* SiH2OC(CH3)(CHC(CH3)(O)) adsorbed on Cu(111): rev-vdW-DF2 (remark: this method missed its lab check) ΔE<sub>form</sub> (ref. CH<sub>4</sub>(g), H<sub>2</sub>O(g), SiH<sub>4</sub>(g), H<sub>2</sub>(g)) 4.10 eV